[ωB97M-V//r²SCAN+rVV10] β-Si3N4(0001) surface with 6.0 NH2/nm² and 6.0 NH/nm², reaction Hf-N-H* + TiCl4 → Hf-N-TiCl3* + HCl (next cycle's ligand exchange; following N-H* + HfCl4 → N-HfCl3* + HCl and then N-HfCl3* + NH3 → N-HfCl2(NH2)* + HCl and then N-HfCl2(NH2)* + NH3 → N-HfCl(NH2)2* + HCl and then N-HfCl(NH2)2* + NH3 → N-Hf(NH2)3* + HCl; the grafted Hf is bonded to one N and two NH2 of the surface), 1.50 nm² slab cell (remark: r2SCAN+rVV10 missed its lab check on barriers; a higher saddle may lie on the way; a lower path may exist; the saddle covers only a later part of the step; the saddle covers only part of the step; the saddle may be that of another motion): reverse activation energy from the adsorbed products = 0.71 eV
[RPBE//r²SCAN+rVV10] chlorine-passivated Si(100)-2×1 surface with one chlorine atom on each dimer atom, etch step (*Si)2(*SiCl)Si• + Cl2(g) → (*Si)2(*SiCl)SiCl + Cl(g) (the dangling bond taking Cl from Cl2), periodic slab with a lateral area of 1.18 nm² (remark: r2SCAN+rVV10 missed its lab check on barriers; a higher saddle may lie on the way; a state is metallic, and so sensitive to the k-mesh; semilocal DFT tends to lower or remove radicals' barriers; the by-product is still bonded): reverse activation energy relative to the adsorbed products = 2.18 eV, effective barrier (largest energy rise from an earlier to a later state along the pathway, including desorption) = 0.51 eV
[r²SCAN+rVV10] H-terminated Ge(111) (one H per surface Ge atom), etch step (*Ge)Ge(OH)3 + H2O(g) → *GeH + Ge(OH)4(g) (H2O breaking the last Ge-Ge back bond; once the site has reacted with 2 H2O), periodic slab with a lateral area of 1.25 nm² (remark: this method missed its lab check on barriers; may include the relief of strain in an etched pit): reverse activation energy relative to the adsorbed products = 1.51 eV
[HSE06-D3(BJ)//r²SCAN+rVV10] α-cristobalite SiO2(101) surface with 4.9 single silanol groups/nm², reaction O-H* + SiMe3(NHSiMe3) + MeNH2 → O-SiMe3* + SiMe3(NH2) + MeNH2 (first ligand exchange), periodic cell with a 1.63 nm² cross section (remark: r2SCAN+rVV10 missed its lab check on barriers; a higher saddle may lie on the way; a lower path may exist; the saddle covers only a later part of the step; the saddle covers only part of the step): reverse activation barrier from an intermediate = 0.10 eV
[HSE06-D3(BJ)//r²SCAN+rVV10] hydroxylated wurtzite ZnO(0001), with 5.6 bridging OH per nm², reaction O-SnMe3* + H2O → O-SnMe2(OH)* + CH4 (co-reactant's ligand exchange; following O-H* + SnMe4 → O-SnMe3* + CH4; the grafted Sn is bonded to one O of the surface), 1.08 nm² cell (remark: r2SCAN+rVV10 missed its lab check on barriers; a higher saddle may lie on the way; the barrier may be largely the molecule's release from another site; the polar slab has an unscreened field; the saddle covers only a later part of the step; the saddle covers only part of the step): reverse activation energy from the adsorbed products = 1.39 eV
[HSE06-D3(BJ)//r²SCAN+rVV10 with a ωB97M-V cluster correction] H-terminated Si0.5Ge0.5(100)-(2×1) with one H per dimer atom, etch step (*Si)Ge(OH)3 + H2O(g) + H2O(g) → *SiH + Ge(OH)4(g) + H2O(g) (H2O breaking the last Ge-Si back bond, with a second H2O as the proton's relay; once the site has reacted with 2 H2O), reacting Ge initially has nearest neighbors O at 1.78, 1.79 and 1.80 Å and Si at 2.39 Å and loses its bond to the one at 2.39 Å, 1.22 nm² cell (remark: r2SCAN+rVV10 missed its lab check on barriers; a lower path may exist; may include the relief of strain in an etched pit; one random arrangement of the alloy): reverse activation energy relative to the adsorbed products = 1.88 eV